Simulation summary

Calculations on TlBe₂PuF₈ (space group P1̄) with r2SCAN+U yield an electrons per atom (filled shells, Tl 6s) of 1.8, a band centre from the valence band top (filled shells, Tl 6s) of -3.34 eV, an electrons per atom (filled shells, Tl 6p) of 0.3, a band centre from the valence band top (filled shells, Tl 6p) of -4.65 eV, an electrons per atom (filled shells, Pu 6d) of 0.9 and a band centre from the valence band top (filled shells, Pu 6d) of -6.24 eV.